Task: estimate the HSE06-D3(BJ)//r2SCAN+rVV10 result for the etch step *Hf + *OH + HF(g) + NH3(g) → *Hf-F + H2O(g) + NH3(g) (HF turning OH into H2O, with NH3 as the proton's relay) on hydroxylated monoclinic HfO2(001), with 7.6 bridging OH per nm² (1.06 nm² cell) (remark: not checked against measurements; a better way to the gas may need less; the product is barely a minimum).
Answer: desorption energy of both gaseous products 2.02 eV